Q: What does transition-state theory on rev-vdW-DF2//r²SCAN+rVV10 (no better than guessing on published processes) give for the initial uptake of tetrakis(tert-butoxo)hafnium after the inhibitor acetic acid (100 Pa; a layer with a one-molecule gap in each cell wherever it stays) on bare W(110) versus amorphous Si3N4 with 4.3 NH2 and 4.3 NH per nm² (precursor at 10 Pa) (remark: this method missed its lab check on sticking probabilities; first steps on ideal surfaces, not a film's selectivity; one patch of a glass that a learned potential made; the slab has a lower form; this approach missed its lab check on selectivity; uptake on W(110) is rough)?
A: The log10 of the uptake selectivity for W(110) over Si3N4 (ratio of rates) at 150 °C is -16.5, the log10 of the uptake selectivity for W(110) over Si3N4 (ratio of rates) at 250 °C is -13.1 and the log10 of the uptake selectivity for W(110) over Si3N4 (ratio of rates) at 350 °C is -11.1.